First-principles data

[vdW-DF2] rhombohedral ordered GaTe0.5Se0.5 (#160), 2D form, number of layers: 1 (remark: doubtful): electron affinity = 3.8 eV
[DFT-PBE] Zn5SSe3Te (Imm2): calculated widest gap near the Fermi level = 0.957 eV, calculated gap between filled and empty levels = 0.957 eV
[optB88-vdW] (110) zincblende CdO surface, t_film = 5.5 Å: surface energy = 1.0 J/m²; vs experiment: CdO (Fm-3m): mean surface energy = 0.5 J/m² (rough surface enthalpy from heat of dissolution of powder, heat of solution calorimetry)
[DFT-PBE] Ni2GaSb (Pmn21), (100) surface, 5.5 Å film (remark: doubtful: it includes the strain energy of another functional's geometry): surface energy = 1.1 J/m²
[PBE+D3(BJ)] NbW3S4Se4 (Pm), neutral S-on-W antisite (site 1 of 3), 24-atom cell: mean outward shift of the defect site's first shell of neighbours = 0.045 Å, largest shift of a host atom = 0.160 Å
[DFT-PBE] SnGeO4 (P-421m), (001) surface, 12.2 Å film (remark: doubtful: it includes the strain energy of another functional's geometry): surface energy = 2.1 J/m²
[DFT-PBE] monoclinic Hf2TiSnO8 (#3): mean distance from Ti to its 6 nearest neighbours = 2.000 Å, mean distance from Sn to its 6 nearest neighbours = 2.084 Å
[B3LYP] monoclinic Sn3GeSi2N8 (#5): calculated widest gap near the Fermi level = 2.580 eV, calculated gap between filled and empty levels = 2.580 eV
[DFT (LDA)] monoclinic MoTe2, 2D form, 2-layer stack: density of states within about 0.2 eV of the Fermi level = 0.323 states/eV per atom
[DFT-r2SCAN] monoclinic Ge4SOSeTe (#6): electron effective mass = 0.77 electron masses
[PBE+D3(BJ)] orthorhombic ordered Sb2Se2.5S0.5 (#31), 2D form, number of layers: 1: cleavage energy = 0.5 J/m²
[DFT-PBE] FePd6Au (P4/mmm), Pt substituting for Au, 1 in 4: lattice constant a = 3.940 Å, lattice constant c = 7.847 Å, mean distance from the doped site to its 12 nearest neighbours = 2.805 Å, change in volume per atom = -0.451 %